- PtPdNi2Ge4 (space group Pm), -2.4% biaxial strain in the (001) plane: PBEsol lattice parameter a 5.408 angstrom, cell length b 3.438 angstrom, c lattice constant 6.127 angstrom, ρ 10.34 g/cm³, mean nearest-neighbour (NN) spacing 2.378 angstrom, minimum first-shell coordination distance d_min of Ge 2.354 angstrom